Simulation summary

Calculations on LaPt3 [R-3m] with r²SCAN yield a 450 nm reflectance of 56 %, a 550 nm reflectance of 58 %, a 633 nm reflectance of 61 % and a 650 nm reflectance of 61 %.

Calculations on SrMoF7 [P21] with r2SCAN+U yield a volume magnetization μ_0M of 0.10 T.

With r²SCAN, we obtain for SrRh3P3 [C2/m] a 450 nm reflectance of 47 %, a 550 nm reflectance of 50 %, a 633 nm reflectance of 51 % and a 650 nm reflectance of 52 %.

Calculations on AgCsCl3 [I4/mmm] with r2SCAN+rVV10 yield a real part of the relative permittivity at 633 nm of -0.61 and an imaginary part of the dielectric function at 633 nm of 1.4.

Calculations on CdLiRbSe2 [I-4m2] with r2SCAN+rVV10 yield a computed bandgap energy of 2.04 eV.

Calculations on Co3Pt [P4/mmm] with r²SCAN yield a DOS(E_F) (with SOC) of 0.76 per eV per atom and a cohesion energy calculated with SO coupling of 4.78 eV per atom.

With r2SCAN+rVV10, we obtain for Al4Sb3As [P-43m] a DOS-weighted average of E − E_VBM over occupied As 4s states of -11.18 eV, a number of 4p electrons per arsenic atom in filled states of 3.8 and a DOS-weighted average of E − E_VBM over occupied As 4p states of -3.04 eV.

With HSE06, we obtain for MgIr3S6O24 [R3] a computed smallest direct band-gap energy E_g,dir of 0.66 eV.